Task: estimate the TASK result for interstitial O near the interface of amorphous Al2O3 on amorphous InGaZnO4 (2.3 Å into the amorphous Al2O3 from interface 1, bonded to 1 Al + 1 In + 1 O at charge +1, bonded to 2 Al + 1 In at charge -2) (remark: one site in one model; the glass itself may hold the carrier; includes a wider rearrangement of the stack; not converged with the cell's size; the same calculation in HSE06 missed its lab check).
Answer: (0/-2) charge transition level above the VBM of amorphous InGaZnO4 0.65 eV

Q: What does HSE06 give for an O vacancy near the interface of amorphous SiO2 on amorphous InGaZnO4 (model 2) (4.2 Å into the amorphous InGaZnO4 from interface 1, at a site bonded to 3 Ga) (remark: one site in one model; a metastable level; the glass itself may hold the carrier; this method missed its lab check)?
A: The (+1/0) charge transition level above the VBM of amorphous InGaZnO4 is 2.18 eV, the trap depth below the conduction band of amorphous InGaZnO4, +1/0 transition is 0.45 eV, the (+1/0) charge transition level above the VBM of amorphous SiO2 is 3.63 eV and the trap depth below the conduction band of amorphous SiO2, +1/0 transition is 3.84 eV.